Crystal & Space group & Method & E_f [eV/atom] & measured \\
\hline
Pb4La5 & No. 62 & r2SCAN meta-GGA & -0.84 & formation enthalpy = -621.4 kJ/mol, or -0.7156 eV/atom (direct isoperibol calorimetry) \\
Zn2Au9Sr & No. 141 & r2SCAN meta-GGA & -0.31 & - \\
1T-GeTe2 & - & r²SCAN+rVV10 & 0.08 & - \\
BiLaCaSrO6 & No. 7 & r2SCAN meta-GGA & -2.65 & - \\
Nb2H & No. 21 & r²SCAN+rVV10 & -0.20 & - \\
SnZnK2Se4 & No. 121 & r2SCAN meta-GGA & -1.00 & - \\
Y3C & No. 164 & vdW-DF3-opt2 & -0.24 & - \\
MoAl7Ag8O16 & No. 164 & r²SCANh & -2.05 & - \\